| Formula | Space group | Method | Remark | Energy relative to the Immm order [meV/atom] |
|---|---|---|---|---|
| ordered Ge0.75Si0.25O2 | Pmmm, no. 47 | GGA-PBEsol | doubtful: it includes the strain energy of another functional's geometry | 9.176 |
| ordered Ge0.25Si0.75O2 | Pmm2, no. 25 | rigid-ion Morse (force field) | - | 0.690 |
| ordered Sn0.75Ge0.25O2 | Pmm2, no. 25 | revTPSS | doubtful: it includes the strain energy of another functional's geometry | 6.346 |